Computed values

formula & space group & theory & remark & result \\
\hline
PbRuO3 & P21/m & SCAN+rVV10 & - & hole mass (harmonic mean over directions) 0.580 m_e \\
Ca$_{9}$Te$_{2}$SeC$_{9}$ & P$\bar{6}$2m & MGGAC & - & hole mass (harmonic mean over directions) 0.556 m_e; median energy of the optical transitions 5.859 eV \\
BaCuSbSe$_{3}$ & P2$_{1}$/m & r²SCAN & doubtful & hole mass (harmonic mean over directions) 1.407 m_e \\
SrLaAuSTe$_{2}$ & Cmcm & PBEsol+D3(BJ) & - & hole mass (harmonic mean over directions) 0.285 m_e \\
NiC$_{2}$N$_{2}$SeS & Cm & BEEF-vdW & doubtful & hole mass (harmonic mean over directions) 0.874 m_e \\
ThTlTe$_{2}$Br & P2$_{1}$/m & PBEsol & - & hole mass (harmonic mean over directions) 0.543 m_e; shear modulus (Hill average) 9.93 GPa; Young's modulus (Hill average) 25.72 GPa; Poisson's ratio (Hill average) 0.295; longitudinal speed of sound in a polycrystal 2.251 km/s \\
K$_{2}$AsOF$_{5}$ & I4mm & OFR2 & doubtful & hole mass (harmonic mean over directions) 3.286 m_e \\
RbK3Na2As2 & P3m1 & r²SCAN & - & hole mass (harmonic mean over directions) 0.935 m_e \\
Sr$_{4}$Ca$_{4}$SiGe$_{3}$ & I4mm & r²SCAN & - & hole mass (harmonic mean over directions) 0.422 m_e; energy of mixing from SrCaGe and SrCaSi in the P4/nmm structure 0.016 meV/atom; Poisson's ratio (Hill average) 0.252; longitudinal speed of sound in a polycrystal 4.277 km/s; transverse speed of sound in a polycrystal 2.464 km/s; elastic Debye temperature 257.6 K \\
W2SeTe3 & P2/m & TASK & - & hole mass (harmonic mean over directions) 1.262 m_e \\
BaBi2B2O7 & R32 & PBEsol+D3(BJ) & - & hole mass (harmonic mean over directions) 1.490 m_e \\
ZrS$_{2}$I$_{2}$ & P$\bar{1}$ & r2SCAN+D3(BJ) & - & hole mass (harmonic mean over directions) 1.492 m_e \\
CdMgZnO$_{3}$ & Cmc2$_{1}$ & r²SCAN & - & hole mass (harmonic mean over directions) 0.852 m_e \\
Bi$_{2}$SSe$_{2}$ & R3m & r2SCAN+rVV10 & - & hole mass (harmonic mean over directions) 0.499 m_e \\
RbVN$_{2}$ & I$\bar{4}$2d & vdW-DF-cx & - & hole mass (harmonic mean over directions) 0.424 m_e \\
Ba$_{2}$Zn$_{2}$PAsO & Cm & r²SCAN & doubtful & hole mass (harmonic mean over directions) 0.504 m_e \\